{"compound": "Zr2Si", "space_group": "I4/mcm", "system": "(101) facet, slab thickness = 6.2 Å", "method": "DFT (PBEsol)", "density of states within about 0.2 eV of the Fermi energy [states/eV per atom]": 1.060}
{"compound": "NiSi2", "system": "(111) film, about 9 Å thick, with Cu for the outermost Si", "method": "DFT (PBE)", "density of states within about 0.2 eV of the Fermi energy [states/eV per atom]": 0.379}
{"compound": "Au", "system": "(111)-oriented slab, approx. thickness 9 Å, Mo instead of the outermost Au", "method": "revPBE", "remark": "doubtful", "density of states within about 0.2 eV of the Fermi energy [states/eV per atom]": 0.768}
{"compound": "V2HfTa2C5", "space_group": "Immm", "method": "DFT (PBEsol)", "density of states within about 0.2 eV of the Fermi energy [states/eV per atom]": 0.366}
{"compound": "rock-salt InAs", "space_group": "Fm-3m", "method": "PBE+D3(BJ)", "density of states within about 0.2 eV of the Fermi energy [states/eV per atom]": 0.599, "⟨vF⟩ [10⁵ m/s]": 8.121}
{"compound": "HfMoN2", "space_group": "P-6m2", "method": "DFT (PBEsol)", "density of states within about 0.2 eV of the Fermi energy [states/eV per atom]": 0.616, "⟨vF⟩ [10⁵ m/s]": 2.883, "Voigt–Reuss–Hill shear modulus [GPa]": 130.9, "Hill Young's modulus EH [GPa]": 344.8, "elastic stiffness coefficient c11 [GPa]": 505.1, "elastic stiffness coefficient c12 [GPa]": 205.3}
{"compound": "TiMoN2", "space_group": "P-6m2", "system": "(11-20) facet, slab thickness = 5.7 Å", "method": "DFT (PBE)", "density of states within about 0.2 eV of the Fermi energy [states/eV per atom]": 0.718}
{"compound": "CsCl-type RuSi", "space_group": "Pm-3m", "system": "(110) facet, slab thickness = 4.1 Å", "method": "DFT-LDA", "density of states within about 0.2 eV of the Fermi energy [states/eV per atom]": 0.822}